SiO2 on Si0.5Ge0.5(001) strained to Si, Si dangling bond (backed by two Si and one Ge, a centre of the Pb family) near the interface, 0.9 Å into the Si0.5Ge0.5 from interface 1, total charge 0, reaction: Si• + HCl → Si-Cl + H; r2SCAN (remark: one path at one site in one model; a route with other bond changes is lower; the released atom ends up bonded, not free; not checked against measurements); energy of the transition state relative to the neutral dangling bond alone and HCl in the gas 0.97 eV
•Ge≡Ge3 defect near the HfO<sub>2</sub>/Ge(001) interface, 0.7 Å into the Ge from interface 2, the lower (001) face of Ge against HfO2, total charge 0, reaction: among the atoms of Ge• + HCl, a step that breaks Ge-Ge, Hf-O and O-H and forms Ge-H and Hf-Cl; RPBE (remark: one path at one site in one model; a more direct path may be much lower; more than one step, with one saddle converged; r2SCAN's zero-point terms may not suit the hybrids; not checked against measurements); energy of the transition state relative to the neutral dangling bond alone and HCl in the gas 1.44 eV